First-principles data

ωB97M-V/SMD//B3LYP-D4 predicts that the second transition state in the aqueous cleavage of the In-As bond of In(OH)2(H2O)-AsH2 (a cluster model of InAs) by OH⁻ (3 further explicit waters, etchant at 1 mol/L, hydrolysis; at this point: H transfer) has a Wiberg index of the scissile In–As bond to the leaving group of 0.05, an IAO-derived charge of the indium center of 1.55 e and a leaving-arsenic IAO charge of -0.38 e.
ωB97M-V/SMD//B3LYP-D4 predicts that the second transition state of water attack on the InAs model cluster In(OH)2(H2O)-AsH2 in aqueous solution (In–As cleavage pathway) (3 further explicit waters, in pure water, hydrolysis; at this point: In-As breaks) has a Wiberg index of the scissile In–As bond to the leaving group of 0.15, an IAO-derived charge of the indium center of 1.58 e and a leaving-arsenic IAO charge of 0.16 e.
ωB97M-V/SMD//B3LYP-D4 predicts that the intermediate in the aqueous oxidation of the In-As bond of In(OH)2(H2O)-AsH2 (a cluster model of InAs) by Cl2 (3 further explicit waters, etchant at 1 mol/L, multistep oxidation; at this point: with the bond whole and a new group other than water on the metal after the oxidant has split) has a Wiberg index of the scissile In–As bond to the leaving group of 0.27, an IAO-derived charge of the indium center of 1.40 e, a leaving-arsenic IAO charge of 0.52 e and a WBI of the newly formed In–Cl bond of 0.73.
ωB97M-V/SMD//B3LYP-D4 predicts that the first transition state for hydrolysis of the In-As bond of the InAs cluster model In(OH)2(H2O)-AsH2 in aqueous solution (3 further explicit waters, in pure water, hydrolysis; at this point: H transfer) has a Wiberg index of the scissile In–As bond to the leaving group of 0.73, an IAO-derived charge of the indium center of 1.42 e and a leaving-arsenic IAO charge of 0.07 e.
ωB97M-V/SMD//B3LYP-D4 gives the first intermediate in the aqueous oxidation of the In-As bond of In(OH)2(H2O)-AsH2 (a cluster model of InAs) by H2O2 (3 further explicit waters, etchant at 1 mol/L, multistep oxidation; at this point: with the bond whole and no new group other than water on the metal after the oxidant has split) a Wiberg index of the scissile In–As bond to the leaving group of 0.66, an IAO-derived charge of the indium center of 1.40 e and a leaving-arsenic IAO charge of 0.80 e.
ωB97M-V/SMD//B3LYP-D4 predicts that TS3 (InCl2(H2O)-AsH2 + HCl, In–As cleavage path, InAs cluster model, aq.) (3 further explicit waters, etchant at 1 mol/L, its parts already together, a path on which the metal first binds the new group; at this point: In-As breaks) (remark: the vibrations don't confirm a saddle) has a Wiberg index of the scissile In–As bond to the leaving group of 0.07, an IAO-derived charge of the indium center of 1.20 e and a leaving-arsenic IAO charge of 0.12 e.
ωB97M-V/SMD//B3LYP-D4 gives the intermediate in the aqueous cleavage of the In-As bond of In(OH)2(H2O)-AsH2 (a cluster model of InAs) by acid hydrolysis with H3O⁺ (3 further explicit waters, etchant at 1 mol/L, hydrolysis; at this point: with the bond whole and no new group other than water on the metal) a Wiberg index of the scissile In–As bond to the leaving group of 0.62, an IAO-derived charge of the indium center of 1.48 e and a leaving-arsenic IAO charge of 0.34 e.
ωB97M-V/SMD//B3LYP-D4 gives the second transition state in the aqueous cleavage of the In-As bond of InCl2(H2O)-AsH2 (a cluster model of InAs) by HF (3 further explicit waters, etchant at 1 mol/L, a path on which the metal first binds the new group; at this point: H transfer) a Wiberg index of the scissile In–As bond to the leaving group of 0.78, an IAO-derived charge of the indium center of 1.16 e and a leaving-arsenic IAO charge of 0.18 e.